DFT results

Within r2SCAN on r2SCAN+rVV10 geometries, a C atom (in C6H14O3V; bonded to 3 H and C; one of 4 alike) of the adsorbed product of the step N-H* + VO(OiPr)3 → N-VO(OiPr)2* + iPrOH on β-Si3N4(0001) (6.0 NH2/nm², 6.0 NH/nm²) (coverage 0.67 per nm²) (remark: the product may have lower forms) is found to have a C Bader charge (ground state) of -0.04 e, a net Bader charge of the core-ionized carbon atom, core-hole charge included of -1.11 e, a Bader electrons gained by the adsorbate upon core-hole creation (overestimates the charge transfer) of 0.13 and an initial-state ΔBE(C 1s) range across like atoms (max − min) of 0.14 eV.
A Ga atom (bonded to 4 O; 3.30 Å from the defect) at an O vacancy holding one H (charge +1; as H on metal; the missing O was bonded to 2 Ga and 1 Zn; nearest metals Ga at 1.7 Å, Zn at 2.0 Å, Ga at 2.5 Å, Ga at 2.8 Å and Ga at 3.2 Å) in amorphous Ga-Zn oxide (Ga:Zn = 5:1) was studied in r2SCAN (remark: such values missed their lab check; a learned potential made the glass), where its C_Q (e²qQ/h) of ⁷¹Ga equals -7.0 MHz and its quadrupole asymmetry parameter η equals 0.66.
A Br atom (bonded to Si, and to Ir of the surface; one of 3 alike) of intact adsorbed SiBr4 on bare Ir(111) (coverage 0.98 per nm²) was studied in r2SCAN+rVV10 (remark: at best metastable, as a reacted form is lower), where its internuclear distance of the bromine-silicon bond equals 2.52 Å, its length of the Br-Ir bond to the substrate equals 2.52 Å and its height relative to the topmost heavy atom of the surface before adsorption equals 2.6 Å.
the product complex of the gas-phase protolysis Mo(CH3O)2F4 + CH3OH → Mo(CH3O)3F3 + HF (singlet) was studied in ωB97X-V, where its sum of Hirshfeld charges on the atoms of the first reactant equals -0.11 e.